Formula	Space group	Case	Theory	Remark	Result
CsIBr	Cm, No. 8	-	mTASK	doubtful	hole mass (harmonic mean over directions) 2.238 m_e
Ta2TiCr3P3	Amm2, No. 38	-	HSE12s	-	volume 12.7 Å³/atom
3R-YCuO2	-	Hf_{Y}, 1 out of 7	PBEsol	-	substitution energy 1.81 eV
Zr5Se5O3	Cm, No. 8	-	r2SCAN	-	formation energy -2.18 eV/atom
TiIn2(0 1 0)	Cmmm, No. 65	13.1 Å thick	HSE06	-	density of states within about 0.2 eV of the Fermi level 0.351 states/eV per atom
Tl5Br4I	C2/m, No. 12	-	PBEsol	-	formation energy -0.86 eV/atom
LiZnCl3	Cmc21	sheet, 2 layers	vdW-DF3-opt2	-	ionization potential 7.93 eV
Zn2AlTe4	P-42m, No. 111	-	LDA	-	density of states within about 0.4 eV of the Fermi level 0.554 states/eV per atom
NbRuCu4	F-43m, No. 216	-	PBEsol	-	bulk modulus 217 GPa
molybdenum oxytrichloride	C2, No. 5	-	r2SCAN+rVV10	-	largest spin moment on one atom 0.466 μB
Ti2WGa2	P4/mbm, No. 127	-	TM	-	density of states within about 0.4 eV of the Fermi level 0.630 states/eV per atom
Pt5S5Se3Te2	P3m1, No. 156	neutral Pt_{Se} (site 2 of 3), supercell size: 45 atoms, reference: pure elements	rev-vdW-DF2	doubtful: it includes the strain energy of another functional's geometry	formation energy 0.96 eV
La4Fe2AlGaC2	I4/mmm	-	r2SCAN	-	bulk modulus 55 GPa
zinc telluride	P6_422, No. 181	Bi_{Zn}, 1 out of 12	r2SCAN	-	lattice constant a 4.307 Å; lattice constant c 10.01 Å; mean distance from the doped site to its 4 nearest neighbours 3.064 Å; change in volume per atom 3.756 %
Fe2C	-	(010) film, about 10 Å thick, with Ni for the outermost Fe	PBEsol	-	calculated band gap 0.00 eV
Sc2Ni4GaGe3	P-4m2, No. 115	Sn_{Ga}, 1 out of 4	PBEsol	-	substitution energy 0.79 eV